Q: What does r2SCAN with HSE06 band edges give for a manganese interstitial (Mn(i)) in wurtzite zinc oxide in P63mc (remark: a lower state may be missing; less sure for a partly filled d or f shell; a charge may not be stable; an unsure finite-size correction; the host's gap may be too narrow)?
A: The transition level above valence band (+4/+3) is 0.15 eV and the transition level below conduction band (+4/+3) is 2.39 eV.

Task: estimate the dielectric-dependent range-separated hybrid r2SCAN result for Si on W's site in free-standing monolayer WSi2N4 (remark: such values missed their lab check).
Answer: transition level above valence band (+1/0) 0.43 eV, transition level below conduction band (+1/0) 2.83 eV, transition level relative to the vacuum level (+1/0) -5.36 eV, transition level above valence band (0/-1) 1.40 eV, transition level below conduction band (0/-1) 1.86 eV and transition level relative to the vacuum level (0/-1) -4.39 eV

Q: What does hybrid DFT (HSE06) give for strontium substituting for yttrium (Sr(Y)) in cubic yttrium oxide (on the 8a site with 6 O neighbours at a mean 2.28 Å) (remark: a lower state may be missing; the carriers may be the host's own; a charge may not be stable; the host's gap may be too narrow; not checked against measurements)?
A: The transition level above valence band (+1/0) is 0.21 eV and the transition level below conduction band (+1/0) is 5.44 eV.

Q: What does dielectric-dependent range-separated hybrid r2SCAN give for free-standing 2H-phase WSe2 monolayer with one Se atom replaced by NH2 (remark: such values missed their lab check)?
A: The transition level above valence band (+1/0) is 1.49 eV, the transition level below conduction band (+1/0) is 1.09 eV, the transition level relative to the vacuum level (+1/0) is -4.28 eV, the transition level above valence band (0/-1) is 2.37 eV, the transition level below conduction band (0/-1) is 0.21 eV and the transition level relative to the vacuum level (0/-1) is -3.40 eV.

Task: estimate the hybrid DFT (HSE06) result for arsenic substituting for oxygen (As(O)) in α-gallium oxide (remark: a charge may not be stable; the host's gap may be too narrow; not checked against measurements).
Answer: transition level above valence band (+5/+4) 2.38 eV, transition level below conduction band (+5/+4) 2.25 eV, transition level above valence band (+4/+3) 2.60 eV and transition level below conduction band (+4/+3) 2.03 eV

Q: What does hybrid DFT (HSE06) give for Ru on Si's site in Si2ON2 in Cmc21 (remark: less sure for a partly filled d or f shell; the host's gap may be too narrow)?
A: The transition level above valence band (+1/0) is 1.46 eV, the transition level below conduction band (+1/0) is 5.14 eV, the transition level above valence band (0/-1) is 3.58 eV and the transition level below conduction band (0/-1) is 3.01 eV.

Task: estimate the r2SCAN+rVV10 result for F_S point defect in suspended monolayer 2H-MoS2 (remark: such values missed their lab check).
Answer: transition level above valence band (+1/0) 0.93 eV, transition level below conduction band (+1/0) 0.84 eV, transition level relative to the vacuum level (+1/0) -5.23 eV, transition level above valence band (0/-1) 2.02 eV, transition level below conduction band (0/-1) -0.25 eV and transition level relative to the vacuum level (0/-1) -4.14 eV

Q: What does DD-r2SCAN give for a chlorine interstitial (Cl(i)) in diamond cubic silicon in Fd-3m (in its lowest form at each charge)?
A: The transition level above valence band (+1/0) is 0.98 eV, the pressure coefficient of the transition level's height above the valence band (+1/0) is -14 meV/GPa and the pressure coefficient of the transition level's depth below the conduction band (+1/0) is -3 meV/GPa.